First-principles data

TaN in P-62m, He at a vacancy trap on the N sublattice, He adjacent to 3 Ta and 1 N by DFT (r2SCAN) (remark: not checked against measurements) => ZPE-uncorrected E_bind(He_i–vacancy) with attraction taken as positive 1.10 eV, ZPE-corrected binding energy of interstitial helium to the vacancy (positive for attraction) 1.07 eV
IrO2 in P42/mnm, He at a vacancy trap on the Ir sublattice, nearest neighbors of He: 6 O by PBEsol on rescaled r²SCAN geometries (remark: not checked against measurements) => ZPE-uncorrected E_bind(He_i–vacancy) with attraction taken as positive 1.02 eV, zero-point-corrected vacancy binding energy E_bind of interstitial He (ZPE from r2SCAN, positive when binding is favorable) 1.03 eV
TaC in Fm-3m, He at a vacancy trap on the C sublattice, He adjacent to 3 Ta and 3 C by PBEsol on rescaled r²SCAN geometries (remark: not checked against measurements) => ZPE-uncorrected E_bind(He_i–vacancy) with attraction taken as positive 2.12 eV, zero-point-corrected vacancy binding energy E_bind of interstitial He (ZPE from r2SCAN, positive when binding is favorable) 2.18 eV
AuAl2 in Fm-3m, He at a vacancy trap on the Al sublattice, He adjacent to 7 Al and 6 Au by RPBE on rescaled r²SCAN geometries (remark: not checked against measurements; a site further from the vacancy may bind it more) => ZPE-uncorrected E_bind(He_i–vacancy) with attraction taken as positive 0.04 eV, zero-point-corrected vacancy binding energy E_bind of interstitial He (ZPE from r2SCAN, positive when binding is favorable) 0.05 eV
CoSi in P213, He trapped at a vacancy of Si, He next to 7 Co and 6 Si by r²SCAN+rVV10 on rescaled r²SCAN geometries (remark: not checked against measurements) => ZPE-uncorrected E_bind(He_i–vacancy) with attraction taken as positive 4.05 eV, zero-point-corrected vacancy binding energy E_bind of interstitial He (ZPE from r2SCAN, positive when binding is favorable) 4.06 eV